DFT results

At the r²SCAN+rVV10 level, (001)-oriented polar orthorhombic Hf0.5Zr0.5O2 (space group Pca2_1) between short-circuited (110)-oriented molybdenum electrodes (8 cation planes thick, ordered alloy, bcc Mo strained to fit the film, abrupt single-domain model, polarization counted from cubic fluorite, with 1/2 O added and 1/2 H added for each outermost cation at its top interface, polarized away from the top interface, at the interface that the polarization points away from) (remark: not checked against measurements) shows a density of atomic contacts across the interface between film-side H and electrode-side Mo of 6.3 per nm², a shortest H(film)–Mo(electrode) distance of 1.78 Å, an average H(film)–Mo(electrode) contact distance of 1.87 Å, a density of atomic contacts across the interface between film-side O and electrode-side Mo of 25.2 per nm², a shortest O(film)–Mo(electrode) distance of 2.04 Å and an average O(film)–Mo(electrode) contact distance of 2.15 Å.